First-principles data

tetragonal rutile SnO2, As at the Sn position, charge +1, atom: O with 1 As at 1.88 Å and 2 Sn at 2.13 to 2.15 Å, 1.9 Å from the defect by PBEsol ΔSCF on r2SCAN geometries (remark: such values missed their lab check) => O 1s core-level shift (CLS) referenced to the ideal bulk crystal 0.67 eV
clean GaN(10-10), reaction SiH2Cl2(g) → SiH2Cl* + Cl* (dissociative adsorption; SiH2Cl goes to the N atom and Cl to the Ga atom) at two bonded surface atoms (bare Ga and bare N), 1.32 nm² cell by r2SCAN+rVV10 (remark: not checked against measurements) => E_rxn (product vs. separated reactants) -2.99 eV
Mg + Ga system (two neutral atoms in free space), lowest electronic state found, head-on collision, vs. center-of-mass energy by scalar-relativistic ωB97M-V (remark: not checked against measurements) => closest-approach distance at 1000 eV 0.451 Å, closest-approach distance at 3000 eV 0.2982 Å
alpha-Al2O3 (0001) after chlorination, with 5.1 singly coordinated Cl and 5.1 bridging OH per nm², etch step *AlCl + *O + HF(g) + H2O(g) → *AlCl-F + *O-H + H2O(g) (HF splitting its H-F bond over AlCl and O, with H2O as the proton's relay), 1.37 nm² supercell by rev-vdW-DF2//r2SCAN+rVV10 (remark: not checked against measurements; a barrierless path may exist; a higher saddle may lie on the way; the saddle covers only a later part of the step; the saddle covers only part of the step) => activation energy of the reverse reaction starting from the adsorbed products 0.56 eV